Calculated properties

amorphous WO3 with 4.1 OH per nm² (a model of tungsten's native oxide), reaction Mo(PhEt)2 → C16H19Mo* + H* (by C-H scission; Mo(PhEt)2 = bis(ethylbenzene)molybdenum), 1.46 nm² cell; HSE06-D3(BJ)//r2SCAN+rVV10 (remark: not checked against measurements; its electronic state is in doubt; one patch of a glass that a learned potential made); reaction energy with the products still adsorbed, referenced to the separated reactants: -0.05 eV
bare W(110), reaction [C3H2N2]H* + Hf(NMe2)4 → [C3H2N2]Hf(NMe2)3* + HNMe2 (Hf(NMe2)4 = tetrakis(dimethylamido)hafnium) at a full inhibitor layer of imidazole (bound by imidazole → C3H3N2* + ½ H2; 6.1 per nm²), 1.48 nm² cell; optB88-vdW//r2SCAN+rVV10 (remark: not checked against measurements); saddle-point energy relative to the isolated reactants: 0.53 eV; activation barrier from the adsorbed state: 1.39 eV; reaction energy with the products still adsorbed, referenced to the separated reactants: 0.53 eV; reaction energy from the separated reactants to the separated products: 0.36 eV
bare Co(0001), reaction Ru(tmm)(CO)3 → C7H5O3Ru* + H* (by C-H scission; Ru(tmm)(CO)3 = tricarbonyl(trimethylenemethane)ruthenium) at a full inhibitor layer of trimethoxy(propyl)silane (bound by Si(nPr)(OMe)3 → SiC6H15O3* + ½ H2; 1.4 per nm²), 1.47 nm² cell; rev-vdW-DF2//r2SCAN+rVV10 (remark: not checked against measurements; the inhibitors move aside, over an unknown barrier; the top may be a constrained point on the way into the layer); saddle-point energy relative to the isolated reactants: 0.32 eV; change in transition-state energy due to the inhibitor (inhibited − uninhibited, most favorable site on each): 2.50 eV
O-Ru(dmpd)*-decorated amorphous HfO2 (6.7 OH per nm²), made by O-H* + Ru(dmpd)2 → O-Ru(dmpd)* + Hdmpd, reaction Ru(dmpd)* + H2 → RuH(dmpd)* + H* (with that H on an atom that held the fragment), at a gas pressure of 10 Pa, in a 1.19 nm² simulation cell; transition-state theory on HSE06-D3(BJ)//r2SCAN+rVV10 (remark: not checked against measurements; one patch of a glass that a learned potential made; the precursor's own reaction is doubtful); decadic logarithm of the rate coefficient in s⁻¹ for reaction out of the adsorbed state at 250 °C: 5.2
bare β-Mo2N(001), reaction MoCl5 → MoCl4* + Cl*, 1.44 nm² cell, gas at 10 Pa; transition-state theory on optB88-vdW//r2SCAN+rVV10 (remark: r2SCAN+rVV10 missed its lab check on sticking probabilities; its electronic state is in doubt; r2SCAN+rVV10's magnetism here may be an artefact; the slab has a lower form); log10(net TOF / s⁻¹) at 150 °C, without competing reactions: 4.2; log10(net TOF / s⁻¹) at 250 °C, without competing reactions: 4.0; log10(net TOF / s⁻¹) at 350 °C, without competing reactions: 3.7; log10(net TOF / s⁻¹) at 450 °C, without competing reactions: 3.3
bare tetragonal W2N(001), of the β-Mo2N type, reaction Ru(EtCp)2 → C14H17Ru* + H* (by C-H scission, on the surface's metal atoms; Ru(EtCp)2 = bis(ethylcyclopentadienyl)ruthenium), 1.46 nm² cell, gas at 10 Pa; transition-state theory on r2SCAN+rVV10 (remark: this method missed its lab check on sticking probabilities; crowded by its periodic images; the slab has a lower form); log10 of the reaction probability at 250 °C: 0.0
Si0.5Ge0.5(100)-2×1 surface with one hydrogen atom bonded to each end of every dimer, reaction Si-H* + RuCp2 → Si-Ru(C5H5)* + CpH (with further changes of bonds; RuCp2 = bis(cyclopentadienyl)ruthenium), at a gas pressure of 10 Pa, in a 1.22 nm² simulation cell; transition-state theory on r2SCAN+rVV10 (remark: this method missed its lab check on sticking probabilities; one random arrangement of the alloy); Arrhenius parameter Ea for the rate constant from the adsorbed state at 250 °C: 1.72 eV; log₁₀ of the Arrhenius prefactor for the surface reaction starting from the adsorbed state, in s⁻¹, at 250 °C: 12.8; decadic logarithm of the rate coefficient in s⁻¹ for reaction out of the adsorbed state at 250 °C: -3.8; log10 of the reverse rate constant in s⁻¹ at 250 °C: 12.2; log10 of the reaction probability at 250 °C: -15.5
α-cristobalite SiO2(101) at a coverage of 4.9 Cl nm⁻², reaction Cl* + Hf(MeCp)2Me(OMe) → Me* + Hf(MeCp)2Cl(OMe) (Hf(MeCp)2Me(OMe) = methoxo(methyl)bis(methylcyclopentadienyl)hafnium), 1.63 nm² of surface per supercell; optB88-vdW//r2SCAN+rVV10 (remark: r2SCAN+rVV10 missed its lab check on barriers; a higher saddle may lie on the way); activation barrier from the adsorbed state: 1.09 eV; saddle-point energy relative to the isolated reactants: 0.22 eV
H-capped germanium (100)-(2×1) surface, one H on each atom of the dimers, reaction Ge-H* + SnCl4 → Ge-SnCl3* + HCl, 1.28 nm² of surface per supercell; r2SCAN+rVV10 (remark: not checked against measurements); reaction energy with the products still adsorbed, referenced to the separated reactants: -0.78 eV; E_des of the gaseous product: 0.24 eV
bare cubic TaN(100), distorted, reaction Mo(cht)(CO)3 → MoC10H8O3* (in which its C bonds to the surface's N; Mo(cht)(CO)3 = tricarbonyl(cycloheptatriene)molybdenum), 1.54 nm² of surface per supercell; RPBE//r2SCAN+rVV10 (remark: r2SCAN+rVV10 missed its lab check on barriers; a structure isn't fully relaxed; its electronic state is in doubt; the adsorbed molecule has a nearly broken bond; the ideal slab's distortion is peculiar to this cell); activation barrier from the adsorbed state: 1.60 eV
bare Cu(111) slab, tricarbonyl(1,3-cyclohexadiene)ruthenium adsorbed on a full inhibitor layer of aniline (bound by aniline → C6H6N* + ½ H2; 5.4 per nm²), less one molecule per cell,, 1.48 nm² of surface per supercell; r2SCAN+rVV10; closest approach of the molecule's C to any inhibitor H atom: 2.67 angstrom; Ru height of the precursor above the pristine layer's top heavy atom: 3.9 angstrom; total Bader charge of the adsorbed molecule: -0.01 e
clean (100)-oriented TiN surface, reaction C6H13S* + H2 → HexSH + H* at a full inhibitor layer of hexanethiol (bound by HexSH → C6H13S* + ½ H2; 5.6 per nm²), 1.78 nm² of surface per supercell; rev-vdW-DF2//r2SCAN+rVV10 (remark: r2SCAN+rVV10 missed its lab check on layers' densities and losses; a higher saddle may lie on the way); saddle-point energy relative to the isolated reactants: 1.16 eV; largest on-path barrier, referenced to a local minimum along the path: 0.69 eV